Q: What does PBEsol give for beta-NiC$_{2}$O$_{4}$?
A: The largest single-site spin moment (m$_{max}$) is 1.539 Bohr magnetons and the median of the energy distribution of optical transitions is 5.259 eV.

Q: What does PBEsol give for CuNiAgIn (space group No. 25) (keeping the CuAuAgIn lattice) (remark: doubtful)?
A: The 589 nm refractive index is 2.123.

Q: What does PBEsol+DMFT give for MnPt$_{7}$Si$_{2}$ (space group No. 139)?
A: The theoretical band gap is 0.00 eV.

Task: estimate the r2SCAN result for ZrIr2Au (space group P4/mmm) (-1% uniaxial strain along [001]).
Answer: mean transverse strain ε$_{trans}$ 0.351 %